Cu2AgAl3O6 (C2/m) was studied in MS-PBEl (remark: doubtful: it includes the strain energy of another functional's geometry), where its energy of mixing from CuAlO2 and AgAlO2 in the R-3m structure equals 11.63 meV/atom.